{"formula": "Sr2GaTaO6", "sg": "C2/m", "xc": "r2SCAN meta-GGA", "formation energy per atom [eV per atom]": -3.1}
{"formula": "Al₃CuAg₂", "sg": "Pm", "xc": "HSE06 hybrid DFT", "formation energy per atom [eV per atom]": 0.0}
{"formula": "V₂ScYO₈", "sg": "I4̄m2", "xc": "DFT (PBEsol)", "formation energy per atom [eV per atom]": -3.0}
{"formula": "ZrTa₂AsP₂", "sg": "Amm2", "xc": "mBEEF", "remark": "doubtful: it includes the strain energy of another functional's geometry", "formation energy per atom [eV per atom]": -0.8}
{"formula": "NbTiC₂", "sg": "P6̄m2", "xc": "r2SCAN meta-GGA", "formation energy per atom [eV per atom]": -0.7}
{"formula": "AlScN₂", "sg": "C2/m", "xc": "PET-OMAD-S (machine-learned potential)", "formation energy per atom [eV per atom]": -1.6}
{"formula": "Al₂PtRh", "sg": "Pmmm", "xc": "r2SCAN+SOC", "formation energy per atom [eV per atom]": -1.1}
{"formula": "InGa4N5", "sg": "R3m", "xc": "DFT (PBEsol)", "formation energy per atom [eV per atom]": -0.4}
{"formula": "Al₂MgGeO₆", "sg": "R3", "xc": "DFT (PBEsol)", "formation energy per atom [eV per atom]": -2.6}
{"formula": "BaBi2Te4", "sg": "R-3m", "xc": "rVV10", "formation energy per atom [eV per atom]": -0.6}
{"formula": "Ta2NbSn2", "sg": "P4/mbm", "xc": "HSE06 hybrid DFT", "formation energy per atom [eV per atom]": 0.2}
{"formula": "SnZn₂SeS₃", "sg": "Cm", "xc": "PBEsol+D3", "formation energy per atom [eV per atom]": -0.6}
{"formula": "CuLiPd₆Pt₄", "sg": "I4/mmm", "xc": "MACE-MPA-0 (machine-learned potential)", "formation energy per atom [eV per atom]": -0.1}
{"formula": "CaAu2In", "sg": "Fm-3m", "xc": "WC", "formation energy per atom [eV per atom]": -0.6}
{"formula": "AlZn₃Ca₂", "sg": "Cm", "xc": "r2SCAN meta-GGA", "formation energy per atom [eV per atom]": -0.3}
{"formula": "TiSiO4", "sg": "I-4", "xc": "DFT (PBEsol)", "formation energy per atom [eV per atom]": -3.0}
{"formula": "ZrLi₂K₂Se₄", "sg": "C222", "xc": "vdW-DF2", "formation energy per atom [eV per atom]": -1.5}
{"formula": "Al₃GaAs₃Sb", "sg": "Cm", "xc": "SevenNet-l3i5 (machine-learned potential)", "formation energy per atom [eV per atom]": -0.4}
{"formula": "ZrSi₃CGe₃", "sg": "Pmm2", "xc": "r2SCAN meta-GGA", "formation energy per atom [eV per atom]": 0.0}
{"formula": "CuPtBa", "sg": "P6̄m2", "xc": "rSCAN", "remark": "doubtful: it includes the strain energy of another functional's geometry", "formation energy per atom [eV per atom]": -0.5}
{"formula": "ScIrCoIn", "sg": "F-43m", "xc": "r2SCAN meta-GGA", "formation energy per atom [eV per atom]": -0.5}
{"formula": "TiV2C2", "sg": "R-3m", "xc": "HSE06 hybrid DFT", "formation energy per atom [eV per atom]": -0.8}
{"formula": "Ir₂Ni", "sg": "P3̄m1", "xc": "HSE06 hybrid DFT", "remark": "doubtful: it includes the strain energy of another functional's geometry", "formation energy per atom [eV per atom]": 0.1}
{"formula": "Ga₂VTa", "sg": "Amm2", "xc": "r2SCAN+SOC", "formation energy per atom [eV per atom]": -0.2}
{"formula": "SnZn₂Se₂S₂", "sg": "C2", "xc": "SG4", "formation energy per atom [eV per atom]": -0.5}
{"formula": "La3CuAl3Ge2", "sg": "P-62m", "xc": "DFT (PBEsol)", "formation energy per atom [eV per atom]": -0.6}
{"formula": "WSc₂Ba₃O₉", "sg": "P3̄m1", "xc": "DFT (PBEsol)", "formation energy per atom [eV per atom]": -3.1}
{"formula": "InAg₅F₈", "sg": "I4̄", "xc": "vdW-DF2", "formation energy per atom [eV per atom]": -1.7}
{"formula": "KLiPdCl6", "sg": "P312", "xc": "r2SCAN meta-GGA", "formation energy per atom [eV per atom]": -1.3}
{"formula": "AlTi₂NbB", "sg": "P4/mmm", "xc": "PET-MAD-S 1.6 (machine-learned potential)", "formation energy per atom [eV per atom]": -0.4}
{"formula": "Ba₂AsTaO₆", "sg": "Fm3̄m", "xc": "HSE06 hybrid DFT", "formation energy per atom [eV per atom]": -2.5}
{"formula": "LaNdRh4Pt6", "sg": "Immm", "xc": "DFT (PBEsol)", "formation energy per atom [eV per atom]": -0.6}